Computed values

According to r²SCAN+rVV10, the cubic RuAl (100)/orthorhombic OsP2 (010) interface, coincidence cell 3 has a closest atomic contact across the interface of 2.26 Å and an interface dipole potential step ΔV of -0.952 eV.
At the r²SCAN+rVV10 with HSE06 band edges level, cubic BN (110) on top of cubic CaTe (100) shows an E_v(BN) - E_v(CaTe) of -3.22 eV and an E_c(BN) - E_c(CaTe) of 0.543 eV.
According to r²SCAN+rVV10, the hexagonal C (0001)/orthorhombic Pd3B (010) interface, coincidence cell 3 has a work of interfacial separation of 0.914 J m⁻², a closest atomic contact across the interface of 2.30 Å and a work function of C minus that of Pd3B of 0.217 eV.
According to r²SCAN+rVV10 with HSE06 band edges, cubic Pt (100) on top of cubic ScN (100) (remark: this method failed a lab check: a barrier's change between two metals on one substrate) has an electron barrier height of 0.262 eV and a hole barrier height of 0.662 eV.